According to DFT-r2SCAN, Ru_Ga in gallium monophosphide (net charge +1 e) has a Bader charge of P (mean over 4 atoms 2.3 Å from the defect's centre) of -0.57 e, a Bader charge of Ga (mean over 3 atoms 3.8 Å from the defect's centre) of 0.78 e and a Bader charge of Ga (mean over 8 atoms 3.9 Å from the defect's centre) of 0.78 e. At the DFT-r2SCAN level, phosphorus trapped by the silicon vacancy in cobalt monosilicide in No. 198 (P with 7 Co and 6 Si neighbors) shows a Bader charge of P of -0.34 e and a Bader volume of P of 12.1 Å³. According to DFT-r2SCAN, P interstitial in a-Ni₆₀Nb₄₀ (inserted into the largest voids, then relaxed, average over sites) (remark: a learned potential made the glass) has a Bader charge of P (at the easiest hop's saddle) of -0.89 e, a Bader volume of P (at the easiest hop's saddle) of 14.5 Å³, a magnetic moment of P (at the easiest hop's saddle) of 0 μB and a distance from P to its nearest atom (at the easiest hop's saddle) of 2.10 Å. According to DFT-r2SCAN, interstitial P in Ni2Al3 in P-3m1 (most stable site, P takes a site of Al and pushes that atom out, P next to 6 Ni and 4 Al, host Al displaced off the lattice sites) has a Bader charge of P of -0.72 e and a Bader volume of P of 15.6 Å³. According to r2SCAN on r2SCAN+rVV10 geometries, a P atom (in C4H10O3P; bonded to 3 O and C) of reacted BuPO3H2 (split into C4H10O3P (on Hf) and H (on O)) on HfO₂ (amorphous, 6.7 surface OH per nm²) (adsorption density 0.42 nm⁻²) (remark: one small patch, and a learned potential made the glass; other products may be lower) has a Bader charge of P (ground state) of 3.51 e, a Bader charge of P (with the core hole, counting its charge) of 2.85 e and an adsorbate's gain of Bader electrons with the core hole (which overstates the charge transfer) of 0.18. According to RPBE, P bound to a monovacancy in cobalt metal in No. 225 (ferromagnetic phase, 12 Co in the first coordination shell of P) has a Bader charge of P of -0.55 e, a Bader volume of P of 14.1 Å³, a magnetic moment of P of 0.00 μB and a change in total magnetic moment from the perfect crystal of -3.8 μB. At the DFT-r2SCAN level, Be on In's site next to P on In's site in zinc-blende InP in F-43m (charge -1, atom: P with 4 P at 2.29 to 2.85 Å, part of the defect) shows a Bader charge of P (ground state) of 0.13 e and a change in the Bader charge of P (from the perfect crystal) of 0.95 e. According to DFT-r2SCAN, interstitial P in RhSi in Pnma (another low site, P takes a site of Si and pushes that atom out, P next to 6 Rh and 2 Si, host Si displaced off the lattice sites, 0.07 Å from the nearest ideal Si site) has a Bader charge of P of -0.09 e and a Bader volume of P of 13.1 Å³.